First-principles data

According to LAK on r2SCAN geometries, an O atom (bonded to 3 In and 1 Zn; to 2 In and 1 Zn without the defect; 3.91 Å from the defect) at an O vacancy (charge 0; the missing O was bonded to 3 In and 1 Ga; nearest metals In at 1.5 Å, Ga at 1.8 Å, In at 2.6 Å, In at 2.7 Å and Ga at 3.2 Å) in low-density amorphous InGaZnO$_4$ (5.53 g/cm³) (remark: such values missed their lab check; a learned potential made the glass; includes a lasting rearrangement of the glass) has a C_Q (e²qQ/h) of ¹⁷O of -2.45 MHz.
At the optB88-vdW//r2SCAN+rVV10 level, the reaction RuO4 → RuO4* (with its Ru=O added across a bond of the surface's Si, which opens) on SiO$_2$ (amorphous, dried, strained exposed Si, 1.4 free OH/nm²) (surface cell area 1.45 nm²) (remark: not checked against measurements; one patch of a glass that a learned potential made; the slab has a lower form) shows a reaction energy before product desorption, relative to the separated reactants of -0.93 eV.
At the r2SCAN+rVV10 level, polar orthorhombic (Pca21) Hf$_{0.5}$Zr$_{0.5}$O$_2$ with Ga on 6.25% of the cation sites and compensating vacancies on 1.56% of the O sites ((001) thin film, in-plane biaxial strain -2%, one Hf$_{15}$Zr$_{15}$Ga$_2$O$_{63}$ quasirandom supercell, homogeneous ferroelectric switching along the polar/spacer layer-exchange path) shows an average displacement of the anions with respect to the cations of 0.520 Å and a path-averaged Z* per anion of -2.03 e.
According to r2SCAN+rVV10, non-polar orthorhombic (Pbcn) HfO2 with Ge on 25% of the cation sites (stress-free, one quasi-random Hf24Ge8O64 cell) has an effective coordination of Ge atoms of 5.7, a mean bond length around Ge of 1.917 Å, an effective coordination of Hf atoms of 5.8, a mean bond length around Hf of 2.071 Å, an effective coordination of O atoms of 2.8 and a mean bond length around O of 2.020 Å.